formula, space group, theory, total magnetic moment per atom [μB per atom]
Sn₂NiFe, "P6/mmm, hexagonal", r²SCAN, 0.6